Computed values

Crystal, Case, Functional, Remark, ¹⁷O QCC (C_Q) [MHz], EFG tensor asymmetry
amorphous indium-gallium oxide (1:5 In:Ga), "O atom (bonded to 1 In and 2 Ga; 3.68 Å from the defect) at an O vacancy holding two H (charge +2; as one H on metal and a hydroxyl; the missing O was bonded to 3 Ga; nearest metals Ga at 1.8 Å, Ga at 2.1 Å, Ga at 2.1 Å, Ga at 3.1 Å and Ga at 3.6 Å)", r²SCAN, such values missed their lab check; a learned potential made the glass, 5.47, 0.23